Relaxed structures from a DFT study of randomly placed Zr atoms on Ti sites in TiSi2 (Fddd); 6.2 per 100 lattice sites, or 19% of the Ti sites

They can include metastable forms, forms that only their symmetry keeps from distorting, and reference structures, such as a clean host or a free molecule. Many lattices were held, and may come from another functional. Learned potentials proposed many of the starting structures, and made any amorphous part.

A periodic cell (140 Si, 57 Ti and 13 Zr atoms), relaxed in PBEsol with the lattice free:
210
Lattice="-4.8186 -12.3904 4.2907 4.8233 4.1374 12.8984 -12.0549 8.267 4.3007" pbc="T T T"
Si -1.149 -3.444 2.137
Zr -3.595 -2.065 2.147
Si -1.147 -0.694 2.144
Si -3.624 0.775 2.14
Si -2.375 1.317 4.232
Si -4.86 2.796 4.233
Si -4.816 -11.05 4.297
Ti -4.857 -8.257 4.307
Si -2.457 -6.89 4.29
Si -4.833 -5.479 4.282
Ti -7.249 -4.136 4.272
Ti -2.402 -4.126 4.264
Si -4.853 -2.805 4.337
Si -7.188 -1.328 4.342
Si -2.355 -1.33 4.343
Ti -4.797 0 4.288
Ti 0.012 -0.002 4.293
Si -7.235 1.36 4.269
Si -9.624 2.783 4.291
Ti -7.245 4.127 4.289
Si -9.644 5.481 4.297
Ti -6.034 -10.324 6.411
Si -8.445 -8.96 6.427
Si -3.659 -8.99 6.388
Si -6.061 -7.557 6.448
Si -10.864 -7.548 6.444
Ti -8.466 -6.2 6.441
Ti -3.635 -6.189 6.443
Si -10.894 -4.878 6.403
Si -6.073 -4.872 6.392
Si -1.205 -4.822 6.417
Si -8.415 -3.393 6.411
Si -3.563 -3.392 6.392
Ti -1.181 -2.062 6.449
Si -13.267 -0.794 6.435
Si -8.473 -0.731 6.407
Si -10.8 0.74 6.383
Si -6.041 0.72 6.372
Si -1.167 0.705 6.447
Ti -13.251 2.057 6.442
Ti -8.424 2.085 6.433
Zr -3.614 2.069 6.429
Ti 1.208 2.064 6.437
Si -10.822 3.42 6.441
Si -1.189 3.423 6.383
Si -6.055 3.453 6.439
Si -8.438 4.861 6.431
Si -3.622 4.903 6.437
Ti -10.837 6.196 6.431
Ti -6.026 6.22 6.437
Ti -10.862 -2.077 6.467
Ti -6.012 -2.066 6.473
Si -3.59 -0.759 6.457
Si -7.198 5.47 8.535
Si -9.674 6.932 8.544
Si -4.856 -9.646 8.567
Ti -7.261 -8.279 8.576
Zr -2.415 -8.269 8.577
Si -9.665 -6.967 8.59
Si -4.881 -6.961 8.585
Si -12.108 -5.51 8.594
Si -7.246 -5.533 8.592
Si -2.357 -5.436 8.578
Ti -14.472 -4.135 8.61
Zr -9.666 -4.144 8.604
Zr -4.818 -4.129 8.581
Si -12.115 -2.814 8.613
Si -7.239 -2.794 8.614
Si -2.366 -2.744 8.594
Si -14.514 -1.357 8.587
Si 0.018 -1.357 8.598
Si -9.64 -1.331 8.608
Si -4.759 -1.301 8.609
Zr -12.054 0.021 8.584
Zr -7.217 0.018 8.602
Ti -2.384 0.012 8.603
Si 0.021 1.295 8.589
Si -9.632 1.421 8.587
Si 2.412 2.717 8.605
Si -7.22 2.845 8.591
Si -12.048 2.856 8.573
Ti -4.822 4.144 8.585
Zr -0.016 4.128 8.625
Ti -9.637 4.16 8.583
Si -12.048 5.508 8.582
Si -2.459 5.512 8.605
Si -4.797 1.364 8.658
Si -2.435 2.79 8.651
Si -3.619 -7.488 10.747
Ti -1.195 -6.195 10.741
Si -13.257 -4.827 10.744
Si -15.671 -3.411 10.741
Si -1.159 -3.386 10.696
Si -1.185 -0.701 10.75
Si 1.235 0.72 10.726
Si -13.258 0.809 10.74
Ti -10.851 2.089 10.732
Ti -1.185 2.071 10.733
Si -8.445 3.378 10.721
Si -10.877 4.84 10.72
Si -5.981 4.836 10.734
Zr -8.428 6.204 10.74
Si -10.873 7.571 10.749
Ti -6.038 -6.187 10.754
Si -3.617 -4.896 10.754
Si -8.411 -4.848 10.809
Si -10.883 -3.373 10.808
Si -6.049 -3.392 10.802
Ti -8.439 -2.055 10.771
Ti -3.598 -2.056 10.762
Ti -13.277 -2.044 10.753
Ti 1.227 -2.045 10.755
Si -10.827 -0.714 10.794
Si -5.994 -0.733 10.814
Si -8.468 0.742 10.798
Si -3.602 0.718 10.756
Ti -6.038 2.07 10.751
Si -3.619 3.436 10.75
Si 1.256 3.399 10.806
Si -1.248 4.89 10.811
Ti -3.62 6.217 10.761
Si -5.984 7.581 10.757
Si -8.434 9.029 10.758
Si 2.464 1.344 12.843
Si -2.372 1.362 12.845
Si -4.853 2.82 12.842
Si -2.407 -6.918 12.915
Si -9.651 -5.474 12.901
Si 0.003 -5.454 12.895
Si -4.881 -5.426 12.918
Ti -12.057 -4.136 12.91
Ti -7.247 -4.102 12.93
Zr -2.417 -4.091 12.91
Si -14.466 -2.831 12.891
Si -9.636 -2.78 12.92
Si -4.862 -2.726 12.915
Si 0.007 -2.709 12.899
Si -12.015 -1.369 12.903
Si -7.242 -1.329 12.92
Si -2.405 -1.266 12.904
Ti -9.629 -0.001 12.911
Ti -4.82 0.034 12.912
Ti 0.024 0.031 12.882
Si -12.007 1.369 12.889
Si -7.237 1.366 12.902
Si -9.635 2.788 12.871
Si -0.029 2.818 12.86
Ti -12.045 4.142 12.862
Ti -7.23 4.14 12.859
Ti -2.424 4.15 12.91
Ti 2.417 4.142 12.928
Si -9.675 5.459 12.928
Si -4.826 5.495 12.896
Si -0.007 5.491 12.909
Si -7.187 6.927 12.94
Si -2.424 6.919 12.903
Ti -9.625 8.24 12.897
Ti -4.808 8.263 12.908
Si -7.21 9.555 12.9
Si -13.249 -0.755 15.049
Si -3.64 -0.757 15.04
Si 1.205 -0.767 15.032
Si -10.814 0.745 15.009
Si -6.073 0.709 15.046
Si -1.198 0.672 15.036
Ti -8.439 2.086 15.035
Zr -3.624 2.08 15.044
Si -10.871 3.408 14.985
Si -6.069 3.458 15.026
Si -1.198 3.488 15.047
Si -8.39 4.891 14.981
Si -3.618 4.916 15.034
Ti -1.216 6.224 15.026
Si -3.612 7.562 15.045
Si -6.008 8.978 15.045
Ti -8.403 10.328 15.042
Si -1.23 -7.526 15.101
Ti -3.634 -6.186 15.056
Si -1.188 -4.87 15.092
Si -6.045 -4.82 15.061
Si -8.436 -3.398 15.067
Si -3.666 -3.394 15.112
Si 1.171 -3.416 15.089
Ti -10.832 -2.056 15.056
Ti -6.047 -2.053 15.061
Ti -1.224 -2.07 15.054
Si -8.44 -0.699 15.054
Ti -6.003 6.22 15.053
Si -8.413 7.561 15.053
Si -2.435 -5.476 17.193
Ti -4.845 -4.126 17.21
Si -7.229 -2.779 17.199
Si -2.43 -2.77 17.205
Si -9.595 -1.375 17.199
Si -4.837 -1.347 17.191
Zr -12.031 -0.005 17.217
Ti -7.233 -0.009 17.189
Si -9.584 1.322 17.192
Si -4.863 1.327 17.238
Si -7.182 2.77 17.184
Ti -4.806 4.141 17.159
Zr -9.631 4.157 17.173
Si -7.186 5.507 17.183
Si -9.611 6.981 17.201
Ti -7.202 8.271 17.189
Si -7.225 11.041 17.202
Ti -8.434 -2.08 19.343
Si -8.436 0.692 19.35
Ti -10.85 2.049 19.339
Si -10.8 -0.747 19.403

A periodic cell (140 Si, 57 Ti and 13 Zr atoms), relaxed in PBEsol with the lattice free:
210
Lattice="-12.05 -4.1337 -0.002 2.4104 -12.3984 8.6024 -2.4054 8.2605 12.8948" pbc="T T T"
Ti -10.833 -6.209 2.127
Si -1.209 -3.423 2.136
Ti -3.629 -2.086 2.146
Si -6.021 -0.78 2.136
Si -1.208 -0.725 2.149
Si -8.382 -4.878 2.193
Si -10.883 -3.41 2.206
Si -6.02 -3.436 2.157
Ti -8.435 -2.087 2.153
Ti -9.636 -8.256 4.235
Si -7.192 -6.942 4.223
Si -9.669 -5.47 4.243
Si 0.014 -2.786 4.226
Si -2.458 -1.321 4.238
Si -2.454 -6.897 4.279
Si -4.823 -5.483 4.284
Si 0.002 -5.433 4.281
Ti -12.069 -4.14 4.303
Ti -7.219 -4.135 4.311
Ti -2.426 -4.121 4.28
Si -9.641 -2.841 4.316
Si -4.83 -2.777 4.299
Si -12.093 -1.381 4.316
Si -7.195 -1.375 4.288
Ti -4.825 0.01 4.29
Si -2.423 1.357 4.311
Si -8.477 -11.737 6.447
Ti -10.87 -10.366 6.438
Zr -6.022 -10.344 6.418
Si -8.508 -9.051 6.376
Si -3.556 -8.957 6.429
Si -10.833 -7.583 6.373
Si -5.937 -7.489 6.385
Zr -8.409 -6.187 6.428
Ti -3.614 -6.188 6.433
Si -1.253 -4.924 6.386
Si -10.834 -4.79 6.442
Si -5.974 -4.815 6.45
Si -8.416 -3.355 6.449
Si -3.664 -3.427 6.441
Ti -6.027 -2.056 6.449
Zr -1.231 -2.063 6.429
Si -3.671 -0.698 6.443
Si -1.206 0.764 6.444
Si 1.232 -9.025 6.503
Si -1.248 -7.536 6.503
Ti -10.837 -2.046 6.453
Si -8.386 -0.721 6.509
Si -10.816 0.729 6.522
Si -6.015 0.714 6.472
Ti -3.61 2.06 6.476
Si -1.208 3.39 6.462
Si -2.358 -11.087 8.539
Si -9.678 -15.172 8.595
Si -2.399 -13.761 8.598
Si -7.225 -13.713 8.598
Ti -9.651 -12.424 8.604
Ti -4.798 -12.402 8.583
Ti 0.006 -12.422 8.588
Si -7.268 -11.121 8.621
Si -9.656 -9.679 8.594
Si -4.754 -9.578 8.576
Si -0.008 -9.644 8.609
Zr -7.216 -8.271 8.59
Ti -2.395 -8.277 8.628
Si -0.007 -6.981 8.611
Si -9.647 -6.924 8.6
Si -4.774 -6.888 8.607
Si -2.472 -5.496 8.608
Si -12.057 -5.373 8.593
Si -7.18 -5.406 8.65
Ti -9.617 -4.108 8.591
Ti -4.83 -4.109 8.612
Zr -0.033 -4.138 8.604
Si -12.05 -2.755 8.584
Si -7.217 -2.759 8.604
Si -2.5 -2.774 8.642
Si -9.632 -1.34 8.602
Si -4.841 -1.339 8.599
Ti -12.041 -0.003 8.61
Ti -7.223 0.016 8.623
Ti -2.438 0.021 8.573
Si -9.619 1.362 8.624
Si -4.825 1.353 8.607
Si -7.222 2.781 8.616
Si -2.41 2.77 8.611
Ti -4.824 4.113 8.615
Si -8.475 -13.151 10.706
Si -6.023 -11.686 10.691
Si -1.152 -11.72 10.745
Si 1.2 -7.574 10.745
Ti -1.223 -6.205 10.739
Si -10.797 -3.33 10.695
Ti -8.418 -2.04 10.739
Si -10.822 -0.692 10.742
Si -6.029 -0.709 10.743
Si -1.303 -0.719 10.696
Si -3.629 0.699 10.739
Ti -6.025 2.053 10.747
Ti -1.203 2.064 10.742
Si -8.422 3.414 10.748
Si -6.067 4.811 10.748
Ti -8.431 -10.341 10.756
Zr -3.579 -10.346 10.766
Ti 1.201 -10.349 10.76
Si -10.825 -9.056 10.801
Si -6.012 -8.985 10.823
Si -1.152 -8.966 10.765
Si -8.406 -7.543 10.827
Si -3.609 -7.501 10.767
Zr -10.857 -6.192 10.791
Ti -6.007 -6.191 10.768
Si -8.391 -4.819 10.756
Si -3.636 -4.839 10.758
Si -6.028 -3.407 10.756
Si -1.298 -3.403 10.817
Ti -3.664 -2.06 10.761
Si -13.213 0.691 10.759
Si -8.423 0.722 10.755
Ti -10.819 2.065 10.762
Si -3.617 3.35 10.755
Zr -3.627 6.18 10.754
Si -9.657 -11.052 12.846
Zr -7.229 -12.41 12.905
Si -7.222 -9.575 12.924
Ti -9.64 -8.263 12.936
Ti -4.797 -8.256 12.93
Ti 0.002 -8.263 12.917
Si -7.201 -6.901 12.927
Si -2.404 -6.909 12.899
Si -4.825 -5.486 12.905
Si -0.07 -5.474 12.859
Zr -12.043 -4.138 12.881
Ti -7.204 -4.125 12.906
Ti -2.452 -4.144 12.923
Si -9.581 -2.755 12.881
Si -4.833 -2.79 12.897
Si -2.459 -1.38 12.903
Si -12.041 -1.31 12.87
Si -7.222 -1.349 12.882
Ti -9.622 0.001 12.879
Ti -4.835 -0.007 12.878
Si -12.035 1.314 12.885
Si -7.216 1.339 12.884
Si -2.459 1.365 12.876
Si -9.59 2.754 12.894
Si -4.834 2.766 12.893
Zr -12.034 4.131 12.904
Ti -7.226 4.112 12.904
Ti -2.412 4.123 12.887
Si -4.861 5.433 12.941
Si -9.585 5.5 12.903
Si -4.8 -11.043 12.98
Si -2.368 -9.576 12.973
Si -9.554 -5.472 12.97
Si -0.057 -2.864 12.983
Si -2.422 6.901 12.952
Zr -10.847 -10.315 15.047
Ti -3.63 -6.208 15.035
Si -6.019 -4.851 15.044
Si -8.427 -3.426 15.038
Si -3.639 -3.411 15.05
Ti -10.837 -2.063 15.008
Ti -6.032 -2.07 15.018
Si -13.252 -0.711 15.01
Si -8.42 -0.719 15.004
Si -3.658 -0.728 14.993
Si -10.823 0.708 15.001
Si -6.023 0.707 15.026
Si -1.208 0.781 15.038
Ti -8.407 2.054 15.021
Ti -3.624 2.069 15.037
Si -6.019 3.406 15.043
Ti -6.015 -10.322 15.082
Si -8.391 -8.952 15.057
Si -3.612 -8.992 15.076
Si -6.006 -7.553 15.06
Si -1.248 -7.579 15.058
Si -10.831 -7.487 15.079
Ti -8.407 -6.198 15.079
Si -10.803 -4.854 15.105
Si -1.253 -4.823 15.053
Ti -1.219 -2.051 15.072
Si -7.188 -2.825 17.126
Si -9.652 -1.33 17.112
Si -9.583 -9.61 17.247
Ti -7.198 -8.27 17.195
Si 0.002 -6.993 17.2
Si -9.612 -6.919 17.208
Si -4.814 -6.921 17.197
Si -11.999 -5.518 17.217
Si -7.205 -5.492 17.205
Si -2.45 -5.494 17.15
Ti -4.815 -4.156 17.181
Ti 0.003 -4.152 17.191
Ti -9.609 -4.139 17.209
Si -2.415 -2.855 17.188
Si -12.01 -2.764 17.18
Si -4.852 -1.397 17.178
Ti -7.214 -0.02 17.157
Zr -2.412 -0.017 17.201
Si -10.827 -8.997 19.299
Si -8.375 -7.545 19.308
Ti -6.012 -6.207 19.343
Si -8.414 -4.908 19.35
Si -3.644 -4.84 19.334
Si -5.979 -3.432 19.324
Si -1.198 -3.39 19.335
Ti -3.595 -2.074 19.32
Ti -10.826 -6.229 19.356

A periodic cell (140 Si, 57 Ti and 13 Zr atoms), relaxed in PBEsol with the lattice free:
210
Lattice="-12.0493 -0.0004 -4.2913 -2.4152 -12.4034 8.5965 -2.4158 8.267 12.8917" pbc="T T T"
Zr -10.85 -2.065 -2.156
Si -8.401 -0.697 -2.135
Si -10.855 0.758 -2.135
Si -12.095 -5.467 -0.048
Ti -9.632 -4.14 0.005
Si -12.06 -2.849 0.01
Si -7.223 -2.787 0.018
Si -4.837 -1.355 0.008
Ti -12.059 -0.004 0
Ti -7.233 -0.011 0.02
Ti -2.428 0.019 -0.004
Si -9.636 1.34 0.005
Si -9.608 -1.342 0.054
Si -13.299 -7.573 2.147
Zr -10.844 -6.207 2.123
Si -13.305 -4.889 2.143
Si -8.386 -4.828 2.143
Ti -3.641 -2.072 2.138
Si -1.258 -0.693 2.138
Si -3.632 0.715 2.149
Si -13.266 0.774 2.135
Ti -10.841 2.066 2.127
Si -10.801 -3.376 2.157
Si -6.025 -3.413 2.158
Zr -13.27 -2.055 2.165
Ti -8.417 -2.062 2.165
Si -10.809 -0.688 2.153
Si -6.027 -0.72 2.156
Si -8.432 0.709 2.154
Ti -6.039 2.05 2.154
Si -7.195 -6.94 4.248
Si -2.459 -1.334 4.245
Si -12 1.269 4.241
Si -12.062 -9.639 4.313
Ti -9.644 -8.268 4.279
Si -12.056 -6.982 4.289
Si -4.821 -5.492 4.294
Si -9.636 -5.42 4.287
Ti -12.06 -4.134 4.289
Ti -7.219 -4.122 4.299
Ti -2.434 -4.13 4.297
Si -9.627 -2.77 4.304
Si -4.83 -2.777 4.293
Si -7.229 -1.356 4.3
Ti -9.615 -0.012 4.301
Ti -4.838 0.008 4.292
Si -7.228 1.343 4.289
Si -2.429 1.346 4.284
Si -9.603 2.744 4.282
Si -4.832 2.783 4.271
Zr -12.054 4.123 4.306
Si -12.006 -1.343 4.354
Si -8.49 -9.026 6.439
Si -3.579 -8.97 6.449
Si -10.853 -7.591 6.443
Si -5.978 -7.515 6.444
Zr -13.286 -6.207 6.443
Zr -8.417 -6.196 6.449
Ti -3.627 -6.207 6.427
Si -10.847 -4.806 6.444
Si -5.983 -4.825 6.435
Si -13.259 -3.38 6.446
Si -8.424 -3.358 6.441
Si -3.663 -3.427 6.436
Ti -10.837 -2.068 6.449
Ti -6.024 -2.058 6.432
Si -8.416 -0.719 6.446
Si -3.663 -0.691 6.437
Si -10.797 0.682 6.445
Si -6.049 0.715 6.441
Ti -8.435 2.038 6.43
Ti -3.639 2.063 6.403
Si -6.062 3.376 6.385
Si -1.243 3.408 6.381
Si -8.483 -11.708 6.463
Ti -10.867 -10.351 6.457
Zr -6.033 -10.339 6.454
Si -13.272 -9.033 6.456
Si -13.254 -0.767 6.458
Zr -13.234 2.064 6.451
Si -10.762 3.414 6.498
Si -8.407 4.832 6.463
Si -13.297 4.939 6.496
Si -2.468 -5.472 8.537
Si -7.184 -2.813 8.546
Si -9.671 -1.313 8.546
Si -4.795 1.262 8.54
Si -2.44 2.739 8.525
Si -7.276 -11.086 8.646
Si -2.419 -11.042 8.608
Si -14.478 -9.635 8.587
Si -9.652 -9.647 8.597
Si -4.795 -9.585 8.646
Ti -12.063 -8.282 8.593
Ti -7.226 -8.285 8.579
Ti -2.416 -8.272 8.605
Si -9.642 -6.993 8.601
Si -14.524 -6.939 8.636
Si -4.816 -6.913 8.589
Si -12.053 -5.428 8.597
Ti -14.483 -4.124 8.584
Ti -9.622 -4.128 8.593
Ti -4.821 -4.135 8.593
Si -12.072 -2.758 8.585
Si -2.456 -2.823 8.643
Si -14.465 -1.352 8.604
Si -4.813 -1.376 8.598
Ti -12.056 0.012 8.591
Ti -7.233 -0.007 8.602
Ti -2.4 -0.028 8.58
Si -9.65 1.365 8.599
Si -7.31 2.787 8.55
Ti -14.459 4.149 8.635
Zr -4.845 4.14 8.592
Ti -9.636 4.155 8.62
Si -12.006 5.459 8.558
Si -7.277 5.526 8.619
Si -2.43 5.538 8.606
Si -9.651 6.924 8.618
Si -7.175 -5.475 8.652
Si -14.483 1.335 8.65
Si -12.016 2.814 8.656
Si -10.849 -9.038 10.737
Si -6.048 -9.005 10.735
Si -8.387 -7.584 10.743
Si -3.666 -7.588 10.734
Si -13.284 -7.546 10.696
Si -13.336 -4.864 10.711
Si -3.668 -4.843 10.748
Si -10.874 -3.356 10.69
Zr -8.429 -2.064 10.741
Si -5.974 -0.758 10.745
Si -10.887 -0.689 10.743
Si -13.262 0.708 10.746
Si -3.605 0.669 10.733
Si -8.485 0.763 10.74
Ti -10.843 2.073 10.749
Zr -6.033 2.065 10.745
Ti -3.646 6.217 10.743
Ti -3.632 -10.348 10.753
Zr -10.839 -6.208 10.775
Ti -6.015 -6.229 10.759
Si -8.378 -4.895 10.761
Si -5.986 -3.442 10.755
Ti -13.274 -2.061 10.75
Ti -3.613 -2.084 10.762
Si -13.254 3.363 10.756
Si -8.471 3.447 10.766
Si -3.599 3.451 10.811
Si -10.818 4.837 10.769
Si -6.077 4.918 10.807
Ti -8.452 6.207 10.764
Si -6.044 7.513 10.752
Si -12.021 1.327 12.834
Si -2.468 6.952 12.842
Ti -9.639 -8.28 12.876
Ti -4.847 -8.278 12.864
Si -7.238 -6.918 12.898
Si -4.836 -5.49 12.896
Si -14.523 -5.449 12.908
Zr -12.059 -4.137 12.916
Ti -7.209 -4.122 12.911
Si -14.507 -2.751 12.9
Si -4.819 -2.784 12.903
Si -12.059 -1.308 12.9
Si -7.197 -1.324 12.943
Ti -14.469 0.009 12.897
Ti -9.639 -0.004 12.891
Ti -4.815 0.006 12.911
Si -7.256 1.324 12.942
Si -9.644 2.772 12.897
Ti -7.245 4.134 12.923
Si -4.833 5.501 12.899
Si -12.031 -6.991 12.977
Si -9.561 -5.471 12.964
Si -9.614 -2.787 12.961
Si -4.81 2.81 12.956
Si -6.01 -7.534 14.988
Ti -3.648 -6.199 15.047
Si -15.689 -4.829 15.046
Si -3.627 -3.412 15.037
Ti -6.014 -2.065 15.047
Si -13.276 -0.771 15.037
Si -8.431 -0.716 15.043
Si -10.811 0.698 15.027
Ti -8.43 2.07 15.04
Si -3.675 4.832 15.041
Ti -13.26 -6.186 15.053
Ti -8.423 -6.217 15.077
Si -10.811 -4.885 15.123
Si -6.028 -4.849 15.051
Si -13.307 -3.401 15.11
Si -8.426 -3.431 15.064
Ti -15.681 -2.069 15.058
Ti -10.864 -2.082 15.052
Si -3.617 -0.719 15.053
Si -6.029 0.718 15.057
Ti -3.631 2.048 15.051
Si -6.04 3.417 15.057
Si -9.675 -1.327 17.143
Si -7.242 -5.418 17.204
Ti -14.484 -4.142 17.219
Ti -9.648 -4.112 17.218
Ti -4.835 -4.107 17.185
Si -12.069 -2.788 17.21
Si -7.203 -2.787 17.15
Si -4.822 -1.344 17.197
Ti -7.225 -0.004 17.191
Si -4.833 1.353 17.191
Si -6 -3.429 19.347
